Calculated properties

Compound & Case & Theory & Remark & ²⁷Al Fermi contact coupling A_iso [MHz] & Axial part b of the aluminum-27 hyperfine interaction (A∥ = A_iso + 2b) [MHz] \\
\hline
θ-Al2O3 & Mg(Al)-H(i) complex, charge -1, spin 1/2, on the Al site with 6 O at a mean 1.93 Å, about C1 symmetry, nucleus: Al with 4 O at 1.77 to 1.79 Å and 1 H at 1.99 Å, 1.99 Å from the atom with the most spin & DD-PBE0 on HSE06 geometries & this charge is never the stable one; the isotropic part lacks core polarization & 17.7 & 8.51 \\
wurtzite AlN & Mg(Al)-Ti(Al) complex, charge +1, spin 1/2, about Cs symmetry, nucleus: Al with 4 N at 1.87 to 1.91 Å, 1.91 Å from the atom with the most spin, mean of 2 alike & hybrid DFT (HSE06) & the isotropic part lacks core polarization & -26.2 & 0.99 \\